We ran r2SCAN on Ba3Rh2Sn3 [Cmcm] and found that its hyperbolic bandwidth is 0.00 eV and its mean interband ε″ (800–2500 nm) is 27. When Ca2YPt4Ga3 [P-4m2] is calculated with r2SCAN, the hyperbolic bandwidth is 0.00 eV and the mean interband ε″ (800–2500 nm) is 41. We ran r2SCAN on Y2IrPd [P4/mmm] and found that its hyperbolic bandwidth is 0.00 eV and its mean interband ε″ (800–2500 nm) is 23. We ran r2SCAN on Ba5Mg4Ga [P4/mmm] and found that its hyperbolic bandwidth is 0.00 eV and its mean interband ε″ (800–2500 nm) is 26. When CrNi3 [I4/mmm] is calculated with r2SCAN, the hyperbolic bandwidth is 0.00 eV and the mean interband ε″ (800–2500 nm) is 57. We ran r2SCAN on K2Zn3ScF12 [R-3m] and found that its hyperbolic bandwidth is 0.62 eV and its mean interband ε″ (800–2500 nm) is 1.4. We ran r2SCAN on NiPd4In5 [P4/mmm] and found that its hyperbolic bandwidth is 0.00 eV and its mean interband ε″ (800–2500 nm) is 3.6. When Y4Ni4In [C2/m] is calculated with r2SCAN, the hyperbolic bandwidth is 0.00 eV and the mean interband ε″ (800–2500 nm) is 39. We ran r2SCAN on NiAs-type CuSn [P63/mmc] and found that its hyperbolic bandwidth is 0.00 eV and its mean interband ε″ (800–2500 nm) is 39. When Sr4YSe5 [I4/m] is calculated with r2SCAN+rVV10, the hyperbolic bandwidth is 0.00 eV and the mean interband ε″ (800–2500 nm) is 1.1. We ran r2SCAN on ScMgIrPd [P4mm] and found that its hyperbolic bandwidth is 0.00 eV and its mean interband ε″ (800–2500 nm) is 61. We ran r2SCAN on Sc3MgAg4 [P4/mmm] and found that its hyperbolic bandwidth is 0.00 eV and its mean interband ε″ (800–2500 nm) is 21.